DFT results

* Li3FeAl2O6 (C2/m): r2SCAN+U shear modulus 99 GPa, Young's modulus 242 GPa
* AgVMoTeO8 (P2/c, #13): r2SCAN shear modulus 22 GPa, Young's modulus 57 GPa
* LiTi2SiO2 (P63/mmc, #194): r2SCAN shear modulus 96 GPa, Young's modulus 237 GPa
* MnTaTe (F-43m, #216): r2SCAN shear modulus 91 GPa, Young's modulus 234 GPa
* Ca4MgSn3 (I4/mcm, #140): r2SCAN shear modulus 19 GPa, Young's modulus 50 GPa
* VMoO3 (R-3, #148): r2SCAN+U shear modulus 80 GPa, Young's modulus 214 GPa
* CaAg (Cmcm, #63): r2SCAN shear modulus 15 GPa, Young's modulus 39 GPa
* Hf3Zr3O10Se2 (Pc, #7): r2SCAN+rVV10 shear modulus 100 GPa, Young's modulus 254 GPa
* CaMgSnSiP4 (Pc, #7): r2SCAN shear modulus 21 GPa, Young's modulus 56 GPa
* LiVO3 (R-3): r2SCAN+U shear modulus 56 GPa, Young's modulus 141 GPa
* In2W2Mo3O10 (P-1, #2): r2SCAN shear modulus 34 GPa, Young's modulus 87 GPa
* BiNbO4 (C2/c, #15): r2SCAN shear modulus 50 GPa, Young's modulus 134 GPa
* NiRuP (F-43m, #216): r2SCAN shear modulus 100 GPa, Young's modulus 265 GPa
* TlIn5Hf2(BO3)8 (R-3, #148): r2SCAN shear modulus 53 GPa, Young's modulus 139 GPa
* UAl3 (I4/mmm): r2SCAN shear modulus 37 GPa, Young's modulus 95 GPa
* GaAl4As5 (Cmc21, #36): r2SCAN+rVV10 shear modulus 45 GPa, Young's modulus 112 GPa
* Sr2HfO4 (Pbam): r2SCAN shear modulus 63 GPa, Young's modulus 161 GPa
* Ni2Hf7O12 (I-4m2, #119): r2SCAN shear modulus 77 GPa, Young's modulus 204 GPa
* YThHfN3 (P3m1): r2SCAN shear modulus 126 GPa, Young's modulus 313 GPa
* RuAl2 (I4/mmm, #139): r2SCAN shear modulus 139 GPa, Young's modulus 333 GPa
* LiIrSi2O6 (C2/c, #15): r2SCAN shear modulus 71 GPa, Young's modulus 183 GPa
* Y5Ge4 (Cmce): r2SCAN shear modulus 29 GPa, Young's modulus 76 GPa
* PrBi8Fe7(BO3)16 (R-3, #148): r2SCAN+U shear modulus 60 GPa, Young's modulus 159 GPa
* Mn5CoN2 (Cmmm, #65): r2SCAN shear modulus 93 GPa, Young's modulus 223 GPa